BaAg2GeS4 in I222, orthorhombic, (001) surface plane, 11.9 Å film | HSE06 | ⟨d_NN⟩: 2.428 Å | geometric slab thickness excluding atomic radii: 10.79 Å | separation of the closest pair of atoms: 2.217 Å
SrPd5Bi2, thin film exposing the (001) face, about 12 Å thick (on the ordered crystal's own axes), with Pb for the outermost Bi | PBEsol | ⟨d_NN⟩: 2.753 Å | separation of the outermost nuclei along the surface normal: 11.15 Å | distance from a substituent to the closest unsubstituted atom of the slab: 2.706 Å
Nb3WMo2 in Cm, monoclinic, (010) surface plane, 8.0 Å film | r2SCAN | ⟨d_NN⟩: 2.608 Å | geometric slab thickness excluding atomic radii: 6.465 Å | separation of the closest pair of atoms: 2.475 Å
CrRh2 in P-62m, hexagonal, (10-10) surface plane, 12.2 Å film | r2SCAN (remark: doubtful) | ⟨d_NN⟩: 2.526 Å | geometric slab thickness excluding atomic radii: 10.59 Å | separation of the closest pair of atoms: 2.485 Å
UPS in P4/nmm, tetragonal, (100) surface plane, 7.4 Å film | PBEsol | ⟨d_NN⟩: 2.632 Å | geometric slab thickness excluding atomic radii: 5.874 Å | separation of the closest pair of atoms: 2.433 Å
MgZr2, thin film exposing the (10-11) face, about 14 Å thick, with Ca for the outermost Mg | PBEsol | ⟨d_NN⟩: 3.005 Å | separation of the outermost nuclei along the surface normal: 12.10 Å | distance from a substituent to the closest unsubstituted atom of the slab: 3.397 Å
SrPd2P4, (100) film, about 10 Å thick (on the ordered crystal's own axes), with As for the outermost P | PBEsol | ⟨d_NN⟩: 2.357 Å | separation of the outermost nuclei along the surface normal: 10.39 Å | distance from a substituent to the closest unsubstituted atom of the slab: 2.303 Å
BiAsSe in Pnma, orthorhombic, (110) surface plane, 3.5 Å film | r2SCAN | ⟨d_NN⟩: 2.560 Å | geometric slab thickness excluding atomic radii: 3.296 Å | separation of the closest pair of atoms: 2.379 Å
Mn2Rh3Sb in P-3m1, trigonal, (10-10) surface plane, 11.3 Å film | PBEsol | ⟨d_NN⟩: 2.535 Å | geometric slab thickness excluding atomic radii: 9.867 Å | separation of the closest pair of atoms: 2.403 Å
AuCu3-type UIr3, (111) surface plane, 11.6 Å film | r2SCAN | ⟨d_NN⟩: 2.770 Å | geometric slab thickness excluding atomic radii: 9.533 Å | separation of the closest pair of atoms: 2.702 Å
HfMn2P2 in I4/mmm, tetragonal, (100) surface plane, 3.8 Å film | r2SCAN | ⟨d_NN⟩: 2.439 Å | geometric slab thickness excluding atomic radii: 3.094 Å | separation of the closest pair of atoms: 2.385 Å
La5P4Sb in C2/m, monoclinic, (100) surface plane, 18.6 Å film | r2SCAN | ⟨d_NN⟩: 2.936 Å | geometric slab thickness excluding atomic radii: 17.14 Å | separation of the closest pair of atoms: 2.738 Å
Fe in Fm-3m, (111) surface, 5.9 Å film | PBEsol | ⟨d_NN⟩: 2.388 Å | geometric slab thickness excluding atomic radii: 3.884 Å | separation of the closest pair of atoms: 2.388 Å
RbLi2BiCl6 in R-3, rhombohedral, (11-20) surface plane, 9.9 Å film | HSE06 | ⟨d_NN⟩: 2.529 Å | geometric slab thickness excluding atomic radii: 8.740 Å | separation of the closest pair of atoms: 2.249 Å
Sr4CaO5 in I4/m, tetragonal, (001) surface plane, 5.1 Å film | HSE06 | ⟨d_NN⟩: 2.399 Å | geometric slab thickness excluding atomic radii: 2.561 Å | separation of the closest pair of atoms: 2.277 Å
CaNi4Si2 in I4/mcm, tetragonal, (101) surface plane, 12.7 Å film | r2SCAN | ⟨d_NN⟩: 2.380 Å | geometric slab thickness excluding atomic radii: 12.08 Å | separation of the closest pair of atoms: 2.271 Å
Pb3SnS2Se2 in P4/mmm, tetragonal, (110) surface plane, 6.0 Å film | r2SCAN | ⟨d_NN⟩: 2.687 Å | geometric slab thickness excluding atomic radii: 2.971 Å | separation of the closest pair of atoms: 2.654 Å
AgF in P63/mmc, hexagonal, (10-10) surface plane, 13.2 Å film | r2SCAN | ⟨d_NN⟩: 2.395 Å | geometric slab thickness excluding atomic radii: 11.83 Å | separation of the closest pair of atoms: 2.326 Å
Ti3Ni in Cmcm, (001) surface, 6.1 Å film | r2SCAN | ⟨d_NN⟩: 2.497 Å | geometric slab thickness excluding atomic radii: 4.051 Å | separation of the closest pair of atoms: 2.370 Å
YCuBi2 in P4/nmm, tetragonal, (101) surface plane, 8.1 Å film | r2SCAN | ⟨d_NN⟩: 2.809 Å | geometric slab thickness excluding atomic radii: 7.018 Å | separation of the closest pair of atoms: 2.589 Å
Y6AlSb2 in P-62m, hexagonal, (10-10) surface plane, 7.1 Å film | r2SCAN | ⟨d_NN⟩: 3.064 Å | geometric slab thickness excluding atomic radii: 5.182 Å | separation of the closest pair of atoms: 3.024 Å
ZrVSe4 in P2/m, sheet, 1 layer | rVV10 | ⟨d_NN⟩: 2.596 Å | separation of the outermost nuclei along the surface normal: 3.264 Å | a: 3.627 Å | b-axis length: 6.299 Å
CdHgS2 in R-3m, rhombohedral, (10-10) surface plane, 4.7 Å film | r2SCAN | ⟨d_NN⟩: 2.374 Å | geometric slab thickness excluding atomic radii: 5.025 Å | separation of the closest pair of atoms: 2.268 Å
RbKSc2As2O in I4mm, tetragonal, (100) surface plane, 4.3 Å film | r2SCAN | ⟨d_NN⟩: 2.580 Å | geometric slab thickness excluding atomic radii: 4.094 Å | separation of the closest pair of atoms: 2.013 Å
In3Al2N2P3 in Imm2, (100) surface, 3.8 Å film | HSE06 | ⟨d_NN⟩: 2.146 Å | geometric slab thickness excluding atomic radii: 6.250 Å | separation of the closest pair of atoms: 1.779 Å
HfP2O6F2 in P-3m1, trigonal, two-dimensional crystal, 1 layer | HSE06+D3 | ⟨d_NN⟩: 1.558 Å | separation of the outermost nuclei along the surface normal: 6.263 Å | a: 5.387 Å
Sc3Pt2Ag3 in P-62m, hexagonal, (10-10) surface plane, 18.8 Å film | r2SCAN | ⟨d_NN⟩: 2.737 Å | geometric slab thickness excluding atomic radii: 17.18 Å | separation of the closest pair of atoms: 2.629 Å
CoPt in R3m, rhombohedral, (11-20) surface plane, 4.0 Å film | r2SCAN | ⟨d_NN⟩: 2.447 Å | geometric slab thickness excluding atomic radii: 2.652 Å | separation of the closest pair of atoms: 2.153 Å
PbO2 in C2/m, monoclinic, (001) surface plane, 8.4 Å film | r2SCAN | ⟨d_NN⟩: 2.135 Å | geometric slab thickness excluding atomic radii: 7.231 Å | separation of the closest pair of atoms: 2.094 Å
Pt3Ni7 in Pmm2, orthorhombic, (110) surface plane, 4.2 Å film | r2SCAN | ⟨d_NN⟩: 2.463 Å | geometric slab thickness excluding atomic radii: 2.217 Å | separation of the closest pair of atoms: 2.369 Å
EuCdSn in P63mc, hexagonal, (10-10) surface plane, 8.5 Å film | PBEsol | ⟨d_NN⟩: 3.042 Å | geometric slab thickness excluding atomic radii: 7.299 Å | separation of the closest pair of atoms: 2.882 Å
HgGeSe in Pmn21, orthorhombic, (110) surface plane, 16.6 Å film | PBEsol | ⟨d_NN⟩: 2.673 Å | geometric slab thickness excluding atomic radii: 14.60 Å | separation of the closest pair of atoms: 2.458 Å